Calculated properties

Formula; Case; Functional; Remark; Result
GaN (hexagonal, P63mc) with 6.25% O occupancy on the N site (2.7×10²¹ cm⁻³); periodically doped with neutral impurities, r2SCAN cell parameters from before doping, excluding SOC; HSE06 on r2SCAN geometries; "this method missed its lab check; the Fermi level is uncertain"; "E_F − E_V 4.557 eV; blue shift of the absorption edge 1.697 eV"
gas-phase ion-pair dissociation e⁻ + GeH(SiH3) → Ge(SiH3)⁺ + H⁻ + e⁻; -; CCSD(T)//ωB97X-D3(BJ); not checked against measurements; thermochemical threshold E_th(0 K) 9.70 eV